Simulation summary

Task: estimate the r²SCAN result for FePS [Pmn21].
Answer: Fe 3d projected DOS at the Fermi level (states/eV per Fe atom) 0.21, P 3p projected DOS at the Fermi level (states/eV per P atom) 0.065 and S 3p projected DOS at the Fermi level (states/eV per S atom) 0.15

Q: What does r²SCAN give for Sr3Mg7Ga4 [C2/m]?
A: The Sr 4d projected DOS at the Fermi level (states/eV per Sr atom) is 0.63, the Ga 4s projected DOS at the Fermi level (states/eV per Ga atom) is 0.023 and the Ga 4p projected DOS at the Fermi level (states/eV per Ga atom) is 0.74.

Q: What does r²SCAN give for Ca3Y3Si4 [Amm2]?
A: The Ca 3d projected DOS at the Fermi level (states/eV per Ca atom) is 0.30, the Y 4d projected DOS at the Fermi level (states/eV per Y atom) is 0.65 and the Si 3p projected DOS at the Fermi level (states/eV per Si atom) is 0.26.

Q: What does r²SCAN give for Sr2Ag4GaAl3 [P-4m2]?
A: The Sr 4d projected DOS at the Fermi level (states/eV per Sr atom) is 0.59, the Ag 4d projected DOS at the Fermi level (states/eV per Ag atom) is 0.068, the Ga 4s projected DOS at the Fermi level (states/eV per Ga atom) is 0.053, the Ga 4p projected DOS at the Fermi level (states/eV per Ga atom) is 0.55 and the Al 3p projected DOS at the Fermi level (states/eV per Al atom) is 0.67.

Q: What does r²SCAN give for V3Mn3Si2 [R32]?
A: The V 3d projected DOS at the Fermi level (states/eV per V atom) is 0.74, the Mn 3d projected DOS at the Fermi level (states/eV per Mn atom) is 0.78 and the Si 3p projected DOS at the Fermi level (states/eV per Si atom) is 0.13.

Task: estimate the r²SCAN result for LaCoZn [C2/m].
Answer: La 5d projected DOS at the Fermi level (states/eV per La atom) 0.86, La 4f projected DOS at the Fermi level (states/eV per La atom) 0.097, Co 3d projected DOS at the Fermi level (states/eV per Co atom) 0.64 and Zn 3d projected DOS at the Fermi level (states/eV per Zn atom) 0.011

Task: estimate the r²SCAN result for Sr7Sn3N2 [Cmmm].
Answer: Sr 4d projected DOS at the Fermi level (states/eV per Sr atom) 0.069, Sn 5s projected DOS at the Fermi level (states/eV per Sn atom) 0.031, Sn 5p projected DOS at the Fermi level (states/eV per Sn atom) 0.25 and N 2p projected DOS at the Fermi level (states/eV per N atom) 0.046

Q: What does r²SCAN give for Zr9Mo4Ru [P63/mmc]?
A: The Zr 4d projected DOS at the Fermi level (states/eV per Zr atom) is 0.71, the Mo 4d projected DOS at the Fermi level (states/eV per Mo atom) is 0.62 and the Ru 4d projected DOS at the Fermi level (states/eV per Ru atom) is 0.38.

Task: estimate the r²SCAN result for Y3Ni8Ag [R3m].
Answer: Y 4d projected DOS at the Fermi level (states/eV per Y atom) 0.34, Ni 3d projected DOS at the Fermi level (states/eV per Ni atom) 0.71 and Ag 4d projected DOS at the Fermi level (states/eV per Ag atom) 0.032

Task: estimate the r²SCAN result for Mg2RuGa6 [P-3m1].
Answer: Ru 4d projected DOS at the Fermi level (states/eV per Ru atom) 0.62, Ga 4s projected DOS at the Fermi level (states/eV per Ga atom) 0.042 and Ga 4p projected DOS at the Fermi level (states/eV per Ga atom) 0.24

Task: estimate the r²SCAN result for Ni2CoGa [C2/m].
Answer: Ni 3d projected DOS at the Fermi level (states/eV per Ni atom) 0.66, Co 3d projected DOS at the Fermi level (states/eV per Co atom) 0.77, Ga 4s projected DOS at the Fermi level (states/eV per Ga atom) 0.052 and Ga 4p projected DOS at the Fermi level (states/eV per Ga atom) 0.23

Task: estimate the r²SCAN result for Hf3TiSb2As2 [P3m1].
Answer: Hf 5d projected DOS at the Fermi level (states/eV per Hf atom) 0.46, Ti 3d projected DOS at the Fermi level (states/eV per Ti atom) 0.73, Sb 5s projected DOS at the Fermi level (states/eV per Sb atom) 0.005, Sb 5p projected DOS at the Fermi level (states/eV per Sb atom) 0.040, As 4s projected DOS at the Fermi level (states/eV per As atom) 0.001 and As 4p projected DOS at the Fermi level (states/eV per As atom) 0.025